## Sc2Bi3Sb3S12 [R3]
r2SCAN results
average high-frequency dielectric constant: 8.865
isotropically averaged refractive index n(λ → ∞): 2.977